Computed values

According to HSE06 on r²SCAN geometries, an O atom (bonded to 1 In, 1 Ga and 1 Zn; 1.59 Å from the defect) at an O vacancy holding two H (charge +2; as one H on metal and a hydroxyl; the missing O was bonded to 3 In and 1 Zn; nearest metals Zn at 1.7 Å, In at 2.2 Å, In at 2.3 Å, In at 2.5 Å and Zn at 3.0 Å) in amorphous InGaZnO4 (remark: such values missed their lab check; a learned potential made the glass) has a ¹⁷O QCC (C_Q) of 4.42 MHz.
At the LAK on r²SCAN geometries level, an O atom (bonded to 2 Ga and 1 Zn; 2.68 Å from the defect) at an O vacancy (charge +2; the missing O was bonded to 1 In and 2 Ga; nearest metals Ga at 2.2 Å, In at 2.3 Å, Ga at 2.4 Å, Ga at 3.4 Å and Zn at 3.5 Å) in a-In–Ga–Zn–O with cation ratio In:Ga:Zn = 2:3:1 (remark: such values missed their lab check; a learned potential made the glass) shows a ¹⁷O QCC (C_Q) of 4.45 MHz.
According to HSE06 on r²SCAN geometries, an O atom (bonded to 2 In and 1 Ga; 3.13 Å from the defect) at an O vacancy holding one H (charge +1; as H on metal; the missing O was bonded to 3 In; nearest metals In at 2.0 Å, In at 2.0 Å, In at 2.2 Å, Ga at 3.5 Å and Zn at 3.7 Å) in amorphous In-Ga-Zn oxide (In:Ga:Zn = 3:1:2) (remark: such values missed their lab check; a learned potential made the glass) has a ¹⁷O QCC (C_Q) of 5.42 MHz.
At the HSE06 on r²SCAN geometries level, an O atom (bonded to 2 Ga and 1 Zn; 2.58 Å from the defect) at interstitial H (charge -1; as a hydroxyl; nearest metals Zn at 2.5 Å, Ga at 2.5 Å, In at 2.7 Å, Ga at 2.8 Å and Ga at 2.8 Å) in a-In–Ga–Zn–O with cation ratio In:Ga:Zn = 2:2:1 (remark: such values missed their lab check; a learned potential made the glass; metals trap two of the electrons, and in HSE06 such forms are almost never as stable as charge +1) shows a ¹⁷O QCC (C_Q) of 5.63 MHz.